Computed values

rosiaite-type NiSb2O6 (space group No. 162) by DFT-PBEsol (remark: doubtful) => hole effective mass (harmonic mean over directions) 3.602 m0
Ga2SeS (space group No. 187), under uniaxial strain of +2% in the [1-100] direction, other dimensions fixed by GLLB-SC => hole effective mass (harmonic mean over directions) 0.358 m0